Calculated properties

Crystal, Space group, Theory, Result
AlGa4Fe, "I4/mcm, no. 140", PBEsol, density of states within about 0.4 eV of the Fermi energy 0.608 states/eV per atom; spin polarization P close to the Fermi level -13.84 %; largest on-site spin moment 0.431 Bohr magnetons
Sr2CaMgCl8, Cmmm, r²SCAN, volume per atom 29 Å^3/atom